DFT results

KSnAs in P63mc
functional: r2SCAN+rVV10
B/G: 1.56
v_l: 3.71 km s⁻¹
v_t: 2.18 km s⁻¹
Debye-averaged speed of sound: 2.41 km s⁻¹
Debye temperature θ_D: 229 K
theoretical minimum κ_L: 0.45 W/m·K

ZrPtSi3 in P2/m
functional: r²SCAN
remark: metallic, and in good metals electrons carry most of the heat
B/G: 2.10
v_l: 5.87 km s⁻¹
v_t: 3.17 km s⁻¹
Debye-averaged speed of sound: 3.53 km s⁻¹
Debye temperature θ_D: 412 K
theoretical minimum κ_L: 1.0 W/m·K

MgTiPt₂Bi₂ in I-42d, tetragonal
functional: r²SCAN
remark: metallic, and in good metals electrons carry most of the heat
B/G: 2.63
v_l: 3.84 km s⁻¹
v_t: 1.93 km s⁻¹
Debye-averaged speed of sound: 2.16 km s⁻¹
Debye temperature θ_D: 231 K
theoretical minimum κ_L: 0.55 W/m·K

Ba3Rh4In2 in C2/m
functional: r²SCAN
remark: metallic, and in good metals electrons carry most of the heat
B/G: 2.98
v_l: 3.42 km s⁻¹
v_t: 1.64 km s⁻¹
Debye-averaged speed of sound: 1.85 km s⁻¹
Debye temperature θ_D: 186 K
theoretical minimum κ_L: 0.42 W/m·K

Cr2GaC in P63/mmc
functional: r²SCAN
remark: metallic, and in good metals electrons carry most of the heat
B/G: 1.51
v_l: 6.43 km s⁻¹
v_t: 3.81 km s⁻¹
Debye-averaged speed of sound: 4.22 km s⁻¹
Debye temperature θ_D: 551 K
theoretical minimum κ_L: 1.5 W/m·K

Mn2P2S7 in C2
functional: r²SCAN
B/G: 2.05
v_l: 4.07 km s⁻¹
v_t: 2.21 km s⁻¹
Debye-averaged speed of sound: 2.47 km s⁻¹
Debye temperature θ_D: 259 K
theoretical minimum κ_L: 0.59 W/m·K

TiPd₆Sn in P4/mmm, tetragonal
functional: r²SCAN
remark: metallic, and in good metals electrons carry most of the heat
B/G: 2.41
v_l: 5.07 km s⁻¹
v_t: 2.62 km s⁻¹
Debye-averaged speed of sound: 2.93 km s⁻¹
Debye temperature θ_D: 351 K
theoretical minimum κ_L: 0.93 W/m·K

Ti₂W₂Rh in I4/mmm, tetragonal
functional: r²SCAN
remark: metallic, and in good metals electrons carry most of the heat
B/G: 2.15
v_l: 5.48 km s⁻¹
v_t: 2.94 km s⁻¹
Debye-averaged speed of sound: 3.28 km s⁻¹
Debye temperature θ_D: 393 K
theoretical minimum κ_L: 1.0 W/m·K